cubic lanthanum platinum oxide La2Pt2O7 (Fd-3m, #227) by rev-vdW-DF2 → calculated widest band gap in the vicinity of the Fermi level 0.943 eV, calculated energy gap between occupied and unoccupied states 0.943 eV
MgAgAs-type ScAuSn, Hf_Sc defect, 1 in 8 by DFT (PBE) → calculated widest band gap in the vicinity of the Fermi level 0.203 eV, calculated energy gap between occupied and unoccupied states 0.000 eV